Simulation summary

zinc-blende GaP (space group F-43m), Ge migration by the interstitial mechanism, path: the lowest for long-range travel, charge 0; hybrid DFT (HSE06) (remark: a rival form or path lies close; not checked against measurements); migration volume (positive if pressure raises the barrier): 0.3 Å3; lowest slope of migration energy vs. tensile biaxial strain in the (001) plane among hop orientations: -37 meV/%; strain derivative of the migration barrier for biaxial strain in the (001) plane (tensile positive), maximum over orientations: 59 meV/%; minimum strain derivative of the migration barrier over orientations, uniaxial stress along [110] (tensile strain positive): -90 meV/%; maximum strain derivative of the migration barrier over orientations, uniaxial stress along [110] (tensile strain positive): 54 meV/%
diamond (carbon), point defect Se_{C}, net spin 0 μB at charge 0 and 1 μB at charge -1, in a metastable form at charge 0; hybrid DFT (HSE06); acceptor ionization energy (0/−): 5.21 eV; trap depth E_c − E_t (0/−): 0.08 eV
zinc-blende gallium arsenide (space group F-43m), Ga_{As}-Te_{As} pair, charge 0, spin 1/2, about Cs symmetry, nucleus: Ga with 4 As at 2.46 Å, 6.18 Å from the atom with the most spin; r2SCAN on HSE06 geometries; N↑ − N↓ in the atom's Voronoi cell: 0.022 electrons
gas-phase reaction of Co(CH2CHCH2)(CO)2 with HI giving the oxidative-addition product CoH(CH2CHCH2)I(CO)2; CCSD(T)//ωB97X-D3(BJ) (remark: the same calculation in ωB97M-V missed its lab check on transition metals' reaction enthalpies; a large T1 diagnostic; a species has a lower, rearranged form; the path may end in a higher isomer of the product); H(products) − H(reactants) at 298 K: -81.7 kJ/mol
trigonal Ni2Al3 (space group P-3m1), gold diffusing by the vacancy mechanism, on Ni's site, paired with a vacancy of Ni; DFT (r2SCAN) (remark: this method missed its lab check; the whole cell distorts, so it may depend on the cell's size; an upper bound); activation energy of diffusion at a fixed vacancy concentration: 2.79 eV
aqueous ligand exchange reaction [WO4]²⁻ + C4H6O5 → [WO2(C4H3O5)(OH)]²⁻ + H2O, ligand, in any protonation state: L-malate; PBE0-D3(BJ)/SMD//B3LYP-D4 with no outer waters (remark: not checked against measurements, and ωB97M-V/SMD's mean absolute error on binding constants is 9.3 log units); log_10 K (25 °C): 13.7
aqueous-phase HCl attack that cleaves the Ge–O bond of the Ge-silicate model cluster GeF3-OSi(OH)3, 3 further explicit waters, etchant at 1 mol/L, its parts already together, an alternative to the lowest path found, associative path; ωB97M-V/C-PCM//B3LYP-D4 (remark: this method missed its lab check; rough, as a constrained structure stands in for a saddle); maximum Gibbs energy rise from the reactants or any minimum to a later transition state at 25 °C: 33.1 kJ/mol
third transition state for neutral hydrolysis of the Si-O bond of Si(OSiH3)(OH)2-OSiH3, a cluster model of SiO2, in pure water, 2 further explicit waters, in pure water, associative path; at this point: Si-O breaks and 2 H transfers; B3LYP-D4/C-PCM; silicon–oxygen separation along the bond to the leaving group: 1.802 Å; magnitude of the imaginary frequency ν‡: 578 cm^-1
breaking of the W-O bond in a cluster model of WO3, WO2(OH)-OWO2OH, on reaction with HF2⁻ in the aqueous phase, 3 further explicit waters, etchant at 1 mol/L, a path on which the metal first binds the new group; ωB97M-V/C-PCM//B3LYP-D4 (remark: this method missed its lab check; the change with temperature is unreliable; the metal has fewer neighbors than in many solids, so may react far more easily than its film; the metal may hold too few waters; ωB97M-V's barriers on metals are below measured ones; forms with a further bridge, which can be much lower, were left out); log₁₀(k_TST/s⁻¹) per bond (80 °C, [etchant] = 1 M): 4.5
free-standing α-Al2O3(01-12) slab (corundum, R-3c) with 8 cation layers, indexed on a 4.8 × 4.8 × 13.0 Å cell, 2×2 cell, bare, doped with 1 La for Al per 97 Å² cell, dopants in the second cation layer; r2SCAN on r2SCAN+rVV10 geometries (remark: the same calculation in r2SCAN+rVV10 missed its lab check); E_seg vs. slab center (negative favors segregation): -1.065 eV per La
monoclinic HfO2 (space group P21/c), Mg on Hf's site next to W on Hf's site, charge +1, spin 1/2, about C1 symmetry; hybrid DFT (HSE06) (remark: this charge is never the stable one); total hafnium spin population: -0.02 electrons; total magnesium spin population: 0.00 electrons; total oxygen spin population: 1.03 electrons; total tungsten spin population: 0.00 electrons
Ir(100) surface reaction cyclo[CH2CH2CHCHCH]* → HCp* + H* (HCp = cyclopentadiene); optB88-vdW//rev-vdW-DF2 (remark: the same calculation in rev-vdW-DF2 missed its lab check); E_a from the adsorbed reactant: 0.19 eV
TiSi2 (space group Cmcm), free-standing 0.71 nm thick (001) film, 4 atomic layers; PBEsol on rescaled r2SCAN geometries (remark: this method missed its lab check on elements' work functions); work function Φ: 4.51 eV
bare (0001)-oriented ruthenium surface, ordered monolayer of the carboxylic acid C12H22O2 (R-COOH → RCOO* + ½ H2, R = undec-10-enyl), 3.97 molecules per nm², 1 per cell; BEEF-vdW on rev-vdW-DF2 geometries (remark: not checked against measurements); energy of reaction per attached molecule starting from the unfunctionalised substrate and the gas (negative if downhill): -1.73 eV; Φ_bare: 5.23 eV
amorphous In2O3 (a-In2O3), In atom (with a share of the trapped electrons; neighbours O at 2.21, 2.22, 2.24, 2.29 and 2.49 Å; nearest metal In at 2.99 Å; 1.98 Å from the defect) at an O vacancy with one H 2.5 Å away (charge -1; as H on metal; the missing O was bonded to 3 In; the metals nearest to the vacant site are In at 1.7 Å, In at 2.0 Å, In at 2.5 Å, In at 3.3 Å and In at 4.0 Å); DFT (r2SCAN) (remark: such values missed their lab check, which had only other elements; a learned potential made the glass; it may ionize in a larger cell; metals trap two of the electrons, and in HSE06 such forms are almost never as stable as charge +1); indium-115 quadrupolar coupling C_Q: 202 MHz; electric field gradient asymmetry parameter: 0.17
diamond-cubic germanium, point defect Ti_{i}, at the measured lattice, charge +1, spin 3/2, about Td symmetry, nucleus: Ge with 4 Ge at 2.43 to 2.52 Å and 1 Ti at 2.57 Å, 2.57 Å from the atom with the most spin, mean of 4 alike; r2SCAN on HSE06 geometries (remark: the isotropic part lacks core polarization); isotropic ⁷³Ge hyperfine constant: 3.19 MHz; anisotropic ⁷³Ge hyperfine coupling constant b (A∥ = a + 2b): -0.35 MHz
cubic RuAl (ruthenium aluminide) (space group Pm-3m), osmium diffusing by the vacancy mechanism, on Ru's site, paired with a vacancy of Ru; PBEsol on r2SCAN geometries (remark: not checked against measurements); solute–vacancy binding energy (positive = attractive): 0.00 eV
ZrO2, orthorhombic Pbca, antipolar, V_O site fraction 3.12%, uncompensated, clamped to the polar phase's (111) plane at +2% biaxial strain, in its own lowest orientation, Zr32O62 cell; DFT (PBEsol) (remark: not checked against measurements); min(a_pc, b_pc, c_pc): 5.077 Å; pseudocubic lattice parameter b_pc, with a_pc ≤ b_pc ≤ c_pc: 5.089 Å; longest edge of the pseudocubic cell: 5.294 Å
bilayer of GaSe-type GaInS2 (S-In-Ga-S from the bottom) on PtSe2 in AbC BccB stacking, sites lettered from the bottom, anions in capitals, strained to a common lattice; rev-vdW-DF2 (remark: not checked against measurements); energy of the valence band top measured from the vacuum level above: -5.499 eV; E_CBM − E_vac (top side): -4.401 eV
a 6-atom Ni cluster on TiN(111), with a full layer of F in the places of the next N, lowest form found, unreacted with the surface; r2SCAN+rVV10 (remark: this method missed its lab check; a larger cell may hold a lower, longer shape; rests on an intact structure that is metastable against reacting with the surface; an idealized termination); −E_form per atom of the adsorbed cluster, relative to isolated adatoms (positive = stable): 1.37 eV; energy required to detach a single atom from the cluster onto the bare surface as an isolated adatom: 2.33 eV; excess energy per atom relative to the bulk metal: 2.26 eV; binding energy per atom relative to free atoms (positive = bound): 2.59 eV; energy cost of dividing into two surface-bound clusters with 4 and 2 atoms: 3.63 eV; energy cost of dividing into two surface-bound clusters with 3 and 3 atoms: 4.20 eV
amorphous InGaZnO_x (In/Ga/Zn molar ratio 2/3/1), O atom (bonded to 1 In and 2 Ga; 3.40 Å from the defect) at an O vacancy (charge +2; the missing O was bonded to 2 Ga and 1 Zn; nearest metals Ga at 2.0 Å, Zn at 2.1 Å, Zn at 2.7 Å, Ga at 3.2 Å and Ga at 3.2 Å); DFT (r2SCAN) (remark: such values missed their lab check; a learned potential made the glass; includes a lasting rearrangement of the glass; the sign means little, as η is near 1); C_Q(¹⁷O): -5.53 MHz; electric field gradient asymmetry parameter: 0.99
Ge (Fd-3m) with Cd on 1.56% of the Ge sites (6.8×10²⁰ cm⁻³), periodic array of neutral dopants, at the undoped r2SCAN lattice, no spin-orbit coupling, conduction band edge taken at L; HSE06 on r2SCAN geometries (remark: this method missed its lab check); Burstein–Moss shift ΔE_BM (undoped host, rigid bands, same hole concentration): 0.883 eV; rigid-band m*_opt of the dopant-free host at matched hole concentration: 0.318 m₀; rigid-band unscreened plasma energy of the pristine host at equal hole density: 2.44 eV
L1₂ Al3Sc Σ11 (113)[1-10] symmetric tilt grain boundary with Mn replacing Sc, 1.81 solute atoms per nm²; DFT (r2SCAN); shortest Mn–Al interatomic distance: 2.64 Å; shortest Mn–Sc interatomic distance: 2.91 Å; manganese solute charge by Bader partitioning: -0.29 e; expansion normal to the boundary relative to the clean boundary: -0.11 Å; m_Mn, magnetic moment of the Mn solute: 3.47 μB
fivefold site of GaF3(01-12), ligand transfer F* + SOCl2 → Cl* + SOFCl, which hands Cl to a top Ga atom (originally bonded to 5 F), 2.01 nm² cell; RPBE//r2SCAN+rVV10 (remark: not checked against measurements); ΔE of the deepest bound state found vs. the separated reactants: -0.25 eV
near-interface C_Si defect in SiO2/4H-SiC(1-100), 0.3 Å into the 4H-SiC from interface 2, at a site bonded to 3 C + 1 O; HISS (remark: one site in one model; includes a wider rearrangement of the stack; the same calculation in HSE06 missed its lab check); ε(+2/0) − E_VBM, 4H-SiC: 0.90 eV
layered hexagonal (held flat) GaN with Mg on 8.33% of the cation sites and Zr on 8.33% of the cation sites, clamped to the wurtzite phase's (0001) plane at +2% biaxial strain, one quasi-random Ga40Mg4Zr4N48 cell; DFT (r2SCAN) (remark: the same calculation in HSE06 missed its lab check); theoretical band gap E_g (counting any defect levels): 1.85 eV
one helium atom introduced into the amorphous Ta4N5 structure, in one cell, at the most stable site, with nearby atoms N 2.29, N 2.32, N 2.42, N 2.46, N 2.48, N 2.49, Ta 2.63, Ta 2.67, Ta 2.79, Ta 2.81, Ta 3.10, Ta 3.23, Ta 3.23 Å away, without zero-point energy; DFT (r2SCAN) (remark: not checked against measurements; a cell of the glass isn't fully settled; a learned potential made the glass); lowest solution energy per atom vs. He gas: 0.88 eV
gaseous IrH(acac)(CH3)(cod), acac: acetylacetonate, cod: 1,5-cyclooctadiene; ωB97X-D3(BJ) (remark: a species has a lower, rearranged form); magnitude of the dipole moment: 2.14 D
reaction Mo((CH3)3CN)2(N(CH3)2)2* → Mo(CH3C(CH2)(CH3)N)((CH3)3CN)(N(CH3)2)2* + H* on Mo/Si-terminated tetragonal MoSi2(110); rev-vdW-DF2 (remark: this method puts whole depositions too far uphill); reaction energy at infinite separation of the adsorbed species: -0.05 eV
non-crystalline In-Ga oxide of metal composition In:Ga = 1:5, Ga atom (bonded to 5 O; 3.87 Å from the defect) at an O vacancy holding one H (charge +1; as H on metal; the missing O was bonded to 1 In and 2 Ga; nearest metals Ga at 1.7 Å, Ga at 1.8 Å, In at 2.6 Å, Ga at 3.3 Å and In at 3.7 Å); HSE06 on r2SCAN geometries (remark: such values missed their lab check; a learned potential made the glass); NQCC C_Q for Ga-71: 15.4 MHz
amorphous Ga-Zn oxide (Ga:Zn = 1:1), Zn atom (bonded to 4 O; 3.33 Å from the defect) at interstitial H (charge -1; as a hydroxyl; nearest metals Zn at 2.4 Å, Ga at 2.4 Å, Zn at 2.4 Å, Zn at 2.6 Å and Ga at 3.2 Å); LAK on r2SCAN geometries (remark: such values missed their lab check; a learned potential made the glass; metals trap two of the electrons; includes a lasting rearrangement of the glass; the sign means little, as η is near 1); ⁶⁷Zn quadrupolar coupling constant C_Q: -22.9 MHz
bare NiAl(110), ordered monolayer of the carboxylic acid C12H25NO2 (R-COOH → RCOO* + ½ H2, R = 11-aminoundecyl), 3.46 molecules per nm², 2 per cell; rev-vdW-DF2 (remark: not checked against measurements); energy of reaction per attached molecule starting from the unfunctionalised substrate and the gas (negative if downhill): -2.39 eV; reaction energy per unit area relative to the uncoated surface and gas-phase molecules (negative = favorable): -8.3 eV/nm²; Φ_bare: 4.89 eV